{"compound": "the gas-phase dissociative electron attachment e⁻ + SnMe3(SiMe3) → SnMe3⁻ + SiMe3", "method": "B2GP-PLYP-D3(BJ)//ωB97X-D3(BJ)", "remark": "not checked against measurements", "thermochemical threshold energy at 0 K [eV]": 1.42}
{"compound": "electron-impact polar dissociation of Zn(SH) gas to SH⁻ + Zn⁺", "method": "B2GP-PLYP-D3(BJ)//ωB97X-D3(BJ)", "remark": "not checked against measurements", "thermochemical threshold energy at 0 K [eV]": 8.31}
{"compound": "gas-phase dissociative ionization e⁻ + GeMe3(OiPr) → GeMe2(OiPr)⁺ + CH3 + 2 e⁻", "method": "ωB97M-V//ωB97X-D3(BJ)", "remark": "not checked against measurements", "thermochemical threshold energy at 0 K [eV]": 9.56}
{"compound": "the gas-phase dissociative electron attachment e⁻ + RhMeF → RhMe + F⁻", "method": "CCSD(T)//ωB97X-D3(BJ)", "remark": "not checked against measurements; a ground state's spin is unsure", "thermochemical threshold energy at 0 K [eV]": 0.50}
{"compound": "gas-phase dissociative electron attachment e⁻ + SnMe2F2 → SnMeF2⁻ + CH3", "method": "CCSD(T)//ωB97X-D3(BJ)", "remark": "not checked against measurements", "thermochemical threshold energy at 0 K [eV]": 0.09}
{"compound": "the gas-phase dissociative ionization e⁻ + GaHI2 → GaI2⁺ + H + 2 e⁻", "method": "r²SCAN-D4//ωB97X-D3(BJ)", "remark": "not checked against measurements", "thermochemical threshold energy at 0 K [eV]": 10.43}
{"compound": "dissociative electron attachment to gas-phase GeCl2(PH3) producing GeCl2⁻ and PH3", "method": "CCSD(T)//ωB97X-D3(BJ)", "remark": "not checked against measurements", "thermochemical threshold energy at 0 K [eV]": -1.09}
{"compound": "gas-phase dissociative electron attachment e⁻ + Si(NEt2) → Si⁻ + NEt2", "method": "B2GP-PLYP-D3(BJ)//ωB97X-D3(BJ)", "remark": "not checked against measurements", "thermochemical threshold energy at 0 K [eV]": 2.64}